Q: What does r2SCAN give for an O atom (of a hydroxyl; neighbours In at 2.18 Å (which has 5 O), In at 2.20 Å (5 O), Zn at 2.45 Å (4 O); H at 0.990 Å; 0.99 Å from the defect) at an O vacancy holding two H (charge +2; as one H on metal and a hydroxyl; the missing O was bonded to 2 In and 2 Ga; nearest metals Ga at 1.8 Å, In at 2.0 Å, Ga at 2.4 Å, In at 2.6 Å and In at 3.7 Å) in amorphous InGaZnO4 generated with a cooling rate of 270 K/ps (remark: such values missed their lab check; a learned potential made the glass)?
A: The ¹⁷O NMR quadrupolar coupling parameter C_Q is -5.02 MHz and the electric-field-gradient (EFG) asymmetry η is 0.28.

Q: What does RPBE on rescaled r2SCAN geometries give for a freestanding (010) thin film (t = 1.84 nm) of nickel monosilicide in Pnma, No. 62 (11-atomic-layer slab, ordered H adsorption on the top side at a coverage of 3.5 × 10¹⁴ atoms/cm²)?
A: The electronic density of states D(EF) per atom of the conducting material is 0.351 states/(eV atom).